Calculated properties

HSE06 gives Li4S3OH4 (Pm) a nearest-neighbor distance averaged over O atoms of 0.968 angstrom and a nearest-neighbor distance averaged over S atoms of 1.337 angstrom.
r2SCAN gives Hf2Zr3Sb3 (P63/mcm) a N(E) within ~0.4 eV of EF of 0.789 states/eV per atom.
WC predicts that CsK3V4N8 (P-4m2) (remark: doubtful) has a hole conductivity effective mass (directional harmonic mean) of 0.253 m0.
HSE06 gives Fe5Co7 (P3m1) (remark: doubtful: the cells may be in different spin or electronic states, so their differences needn't come from the stated change) a N(E) within ~0.4 eV of EF of 0.492 states/eV per atom and a spin polarization near EF of -57.13 %.